First-principles data

r²SCAN predicts that UBi2O6 (space group P-3m1) (+1% biaxial strain in the (0001) plane) has a wavenumber of the lowest-lying optical phonon at the Brillouin zone centre (negative if imaginary) of 61.88 cm^-1, an average ε_∞ of 7.023, a static refractive index n(0) averaged over directions of 2.650 and a birefringence (n_e − n_o) of -0.053.
GGA-PBEsol predicts that TlRhCrO6 (thallium rhodium chromium oxide) (space group #149) has a density of electronic states g(E) within roughly 0.2 eV on either side of the Fermi level of 0.497 states/eV per atom and a maximum local spin moment of 0.809 μB.
r²SCAN predicts that ZnPb4S2Se3 (space group #119) has a hole effective mass m_h* harmonically averaged over directions of 0.577 m_e.
GGA-PBEsol predicts that Y2In4O9 (yttrium indium oxide) (space group #8) (+2% biaxial strain in the (001) plane, other dimensions held) has a strain energy E_s of 10.48 meV per atom and an average in-plane stress (σ_xx + σ_yy)/2 (tensile > 0) of 6.691 GPa.
GGA-PBEsol predicts that Cu2In2S3Te (space group #5) (at 1 GPa) has a volume per atom of 22 Å³ per atom.
MACE-MPA-0 (machine-learned potential) predicts that BaTaIrO6 (space group P312) has an elastic stiffness constant C44 of 29.55 GPa, a Poisson's ratio ν_H in the Hill approximation of 0.333, a polycrystalline longitudinal elastic wave velocity v_l of 4.239 km s⁻¹, a polycrystalline transverse sound velocity of 2.120 km s⁻¹ and a Debye temperature (elastic) of 280.2 K.
HSE predicts that MnBeSeTe (space group P3m1) has a volume per atom of 24 Å³ per atom.
GGA-PBEsol gives W2V2CN3 (space group Cmmm) a volume per atom of 9 Å³ per atom.
HSE12s predicts that Pd4In3 intermetallic (space group #148) (+2.25% uniaxial strain along [1-100], other dimensions held) has a calculated energy band gap of 0.0 eV.
r²SCAN predicts that Ta4Pt5Pd intermetallic (space group #123) (+1.5% uniaxial strain along [100]) has a lattice constant c of 20.11 Å, a mass per unit volume of 18.66 g/cm^3, a ⟨d_NN⟩ of 2.789 Å, a shortest Pd nearest-neighbour distance of 2.802 Å, a first-shell Pd bond distance (max.) of 2.852 Å and a mean strain normal to the load axis of -0.415 %.
HSE predicts that Mn5Fe intermetallic (space group #8) (+1.6% biaxial strain in the (100) plane) (remark: doubtful: the cells may differ in a second way, such as a distortion that only some of them made, so their differences needn't come from the stated change) has a volume per atom of 10 Å³ per atom.
r2SCAN+rVV10 gives W2MoVTe8 (tungsten molybdenum vanadium telluride) (space group #156) a volume per atom of 26 Å³ per atom.
RPA@r2SCAN gives KTaO2 (potassium tantalum oxide) (space group #194) (remark: doubtful: it includes the strain energy of another functional's geometry) a formation energy from the elements of -2.3 eV per atom.
SevenNet-l3i5 (machine-learned potential) gives FeIn12 intermetallic (space group #204) a formation energy from the elements of 0.1 eV per atom.
v2-sregTM gives ScPdSn intermetallic (space group #189) (+2% uniaxial strain along [0001]) a calculated energy band gap of 0.0 eV.
r²SCAN gives SrPdFeBi2 intermetallic (space group #22) a density of electronic states g(E) within roughly 0.4 eV on either side of the Fermi level of 0.503 states/eV per atom and a maximum local spin moment of 2.892 μB.
r²SCAN predicts that Bi2TaVO8 (space group P2/c) has an a-axis lattice constant of 6.175 Å, a length of lattice vector b of 10.42 Å, a lattice constant c of 6.197 Å, a mass per unit volume of 7.150 g/cm^3, a ⟨d_NN⟩ of 1.880 Å and a ∠(a, c) of the conventional cell of 115.0 degrees.
HSE predicts that Ti5S2Se4Te4 (space group #156) has a calculated energy band gap of 0.0 eV.
r²SCAN predicts that Ni3P-type Ta3Ge (+1.5% biaxial strain in the (001) plane) has an a-axis lattice constant of 10.52 Å, a lattice constant c of 5.109 Å, a mass per unit volume of 14.47 g/cm^3, a ⟨d_NN⟩ of 2.636 Å, a shortest Ge nearest-neighbour distance of 2.631 Å and a first-shell Ge bond distance (max.) of 2.948 Å. In experiments on unstrained Ta3Ge (Fe3P type, I-4), the density is 14.83 g/cm³ (X-ray density, X-ray powder diffraction). In experiments on unstrained Ta3Ge (high-temperature, Fe3P type, I-4), a = 10.36, c = 5.16 Å.
DFT-LDA predicts that Sc2Se2Te (space group #71) (+1% biaxial strain in the (001) plane) has a calculated energy band gap of 0.3 eV.
GGA-PBEsol predicts that GaSiP (space group R3m) has a B_0 of 86 GPa.
r²SCAN predicts that ZrOS (space group #129) (on the lattice of UOS) has a calculated energy band gap of 1.7 eV.
MACE-MPA-0 (machine-learned potential) predicts that WMn2B4 (tungsten manganese boride) (space group #71) (+3% biaxial strain in the (010) plane) has a strain energy E_s of 26.07 meV per atom and an average in-plane stress (σ_xx + σ_yy)/2 (tensile > 0) of 15.95 GPa.
mBJ gives MgAg2MnO4 (magnesium silver manganese oxide) (space group #10) a net magnetization of 0.4 μ_B/atom.
TASK gives CsTaSb2O8 (space group C2/m) (on the lattice of CsTaAs2O8) a median optical transition energy of 9.661 eV.
WC gives CaPdAgPb2 intermetallic (space group #119) a density of electronic states g(E) within roughly 0.2 eV on either side of the Fermi level of 0.488 states/eV per atom.
r²SCAN predicts that SrBi2O6 (space group P-31m) (at 7.5 GPa) has a hole effective mass m_h* harmonically averaged over directions of 3.311 m_e.
r²SCAN gives LaGa2Sb (lanthanum gallium antimonide) (space group #123) a volume per atom of 24 Å³ per atom.
TPSSh gives Rb2Al2Se3S (space group #6) a calculated energy band gap of 3.8 eV.
r2SCAN+rVV10 gives Rh4AuPb3 intermetallic (space group #123) a density of electronic states g(E) within roughly 0.2 eV on either side of the Fermi level of 0.390 states/eV per atom.
HSE predicts that HfNiGa2 intermetallic (space group #63) has a density of electronic states g(E) within roughly 0.2 eV on either side of the Fermi level of 0.320 states/eV per atom.
r²SCAN predicts that Ga2Al4As3Sb3 (space group #156) has a volume per atom of 26 Å³ per atom.